{"formula": "NaCl-type Al0.83Sc0.17N with Gd substituting 8.33% of the cations", "case": "cell and ions relaxed to zero stress, single Al36Sc8Gd4N48 SQS cell", "xc": "r²SCAN+rVV10", "remark": "this method missed its lab check", "energy referenced to the wurtzite polymorph [meV per formula unit]": 266.0}